First-principles data

Ta2Se [P4/nmm] by r²SCAN → bandwidth of hyperbolic dispersion 0.00 eV, chroma C* 6, CIELAB lightness 73, a* (+ red, − green) 4, b* 4, plasma energy (minimum over polarisation directions) 2.20 eV
La4Zn3Bi8 [I-42m] by r²SCAN → bandwidth of hyperbolic dispersion 0.52 eV, chroma C* 2, CIELAB lightness 77, a* (+ red, − green) 2, b* -2, plasma energy (minimum over polarisation directions) 1.15 eV
SrSb3O6 [#148] by r²SCAN → bandwidth of hyperbolic dispersion 0.43 eV, chroma C* 12, CIELAB lightness 45, a* (+ red, − green) -4, b* -11, solar absorption efficiency of a flat surface 77 %
hafnium aluminum carbide Hf4AlC2 [#63] by r²SCAN → bandwidth of hyperbolic dispersion 0.00 eV, chroma C* 3, CIELAB lightness 71, a* (+ red, − green) 2, b* -1, plasma energy (minimum over polarisation directions) 2.86 eV
Hf [#191] by r²SCAN → bandwidth of hyperbolic dispersion 0.00 eV, chroma C* 1, CIELAB lightness 78, a* (+ red, − green) -1, b* 0.0, plasma energy (minimum over polarisation directions) 3.47 eV
iron cobalt boride FeCoB [#69] by r²SCAN → bandwidth of hyperbolic dispersion 0.00 eV, chroma C* 2, CIELAB lightness 78, a* (+ red, − green) 2, b* 0.0, plasma energy (minimum over polarisation directions) 4.54 eV
tantalum boride Ta3B2 [#127] by r²SCAN+rVV10 → bandwidth of hyperbolic dispersion 0.00 eV, chroma C* 2, CIELAB lightness 77, a* (+ red, − green) 0.00, b* 2, plasma energy (minimum over polarisation directions) 4.36 eV
zirconium tantalum telluride Zr2TaTe6 [#12] by r²SCAN → bandwidth of hyperbolic dispersion 0.20 eV, chroma C* 12, CIELAB lightness 59, a* (+ red, − green) 12, b* 3, plasma energy (minimum over polarisation directions) 0.95 eV
uranium hafnium nitride UHf3N4 [#166] by r²SCAN → bandwidth of hyperbolic dispersion 0.00 eV, chroma C* 10, CIELAB lightness 83, a* (+ red, − green) -1, b* 9.7, plasma energy (minimum over polarisation directions) 5.48 eV
yttrium platinum germanide Y3Pt4Ge6 [#11] by r²SCAN → bandwidth of hyperbolic dispersion 0.00 eV, chroma C* 2, CIELAB lightness 73, a* (+ red, − green) 2, b* 0.0, plasma energy (minimum over polarisation directions) 2.54 eV
Mg-Zr-Cu compound MgZr2Cu [#99] by r²SCAN → bandwidth of hyperbolic dispersion 0.00 eV, chroma C* 2, CIELAB lightness 82.5, a* (+ red, − green) 1, b* 2, plasma energy (minimum over polarisation directions) 3.63 eV
iron rhodium germanide Fe6RhGe [#123] by r²SCAN → bandwidth of hyperbolic dispersion 0.00 eV, chroma C* 5, CIELAB lightness 81, a* (+ red, − green) 1, b* 5, plasma energy (minimum over polarisation directions) 5.02 eV
Co-Ni compound Co3Ni7 [#12] by r²SCAN → bandwidth of hyperbolic dispersion 0.00 eV, chroma C* 1, CIELAB lightness 85, a* (+ red, − green) 1, b* -1, plasma energy (minimum over polarisation directions) 6.51 eV
La6Ir2O [P21/c] by r²SCAN → bandwidth of hyperbolic dispersion 0.00 eV, chroma C* 10, CIELAB lightness 75.3, a* (+ red, − green) 4, b* 10, plasma energy (minimum over polarisation directions) 1.46 eV
palladium telluride Pd3Te8 [#148] by r²SCAN → bandwidth of hyperbolic dispersion 0.00 eV, chroma C* 1, CIELAB lightness 82, a* (+ red, − green) 0.00, b* 1, plasma energy (minimum over polarisation directions) 3.92 eV
lead lanthanum oxide PbLa3O2 [#139] by r²SCAN → bandwidth of hyperbolic dispersion 0.00 eV, chroma C* 8, CIELAB lightness 72.3, a* (+ red, − green) 0.00, b* -8, plasma energy (minimum over polarisation directions) 1.97 eV